Calculated properties

K3MoN3 in C2/m by DFT-r2SCAN → volume 20 Å³ per atom
Pd$_4$HgPb$_7$ in P-43m, no. 215 by DFT-r2SCAN → magnetic moment 0.0 μB per atom
K$_2$PtH$_6$ in Fm-3m, no. 225 by r2SCANh → theoretical least direct gap 5.13 eV, density 3.48 g/cm³
LaPS$_4$ in I4$_1$/acd, no. 142 by DFT-HSE06 → theoretical band gap 3.5 eV
MgAgAs-type LuPtSb by r2SCAN+rVV10 → electron effective mass 0.05 electron masses
ThCr2Si2-type LuIr$_2$Si$_2$ in I4/mmm, no. 139 by DFT-r2SCAN → formation energy -1.1 eV per atom
Li$_7$Zn$_5$Ge$_3$ in P-43m, no. 215 by DFT-r2SCAN → formation energy -0.3 eV per atom
Ag$_2$W$_2$O$_7$ in P-1, no. 2 by r2SCAN with independent particles and HSE06's gap, at long wavelengths → long-wave birefringence by independent particles 0.106, long-wave refractive index by independent particles 2.19
NaInTe$_2$ in R-3m, no. 166 by DFT-HSE06 → theoretical least direct gap 0.88 eV
Ca$_4$N in P-3m1, no. 164 by BEEF-vdW → volume 31 Å³ per atom
Pd$_2$SbI$_2$ in R3m, no. 160 by r2SCAN+rVV10 → volume 26 Å³ per atom
Ca3NiGa2Ge3 in P-62m by DFT-PBE → formation energy -0.4 eV per atom
LiAlS4 in P21/c by DFT-r2SCAN → density 2.65 g/cm³, energy above competing phases 109 meV/atom, cohesive energy 3.71 eV/atom
RuP2S2 in Cmce, temperature: 300 by Boltzmann equation in PET-MAD, on a structure that the potential relaxed and DFT didn't → mean lattice thermal conductivity at 300 K by the Boltzmann equation in a learned potential 21.42 W/(m K), lattice thermal conductivity in its best direction at 300 K by the Boltzmann equation in a learned potential 25.55 W/(m K), lattice thermal conductivity in its worst direction at 300 K by the Boltzmann equation in a learned potential 15.92 W/(m K), ratio of the best direction's lattice thermal conductivity to the worst's at 300 K by the Boltzmann equation in a learned potential 1.60, mean lattice thermal conductivity with one isotope of each element at 300 K by the Boltzmann equation in a learned potential 22.12 W/(m K), mean width of the phonons, as a share of their frequency, at 300 K by the Boltzmann equation in a learned potential 0.6 %
CsPbPS$_4$ in Pnma, no. 62 by r2SCAN+rVV10 → density 4.30 g/cm³, energy above competing phases -50 meV/atom, cohesive energy 3.68 eV/atom
AcBiBr6 in P-6 by r2SCAN+rVV10 → density 6.03 g/cm³, energy above competing phases 45 meV/atom, cohesive energy 3.47 eV/atom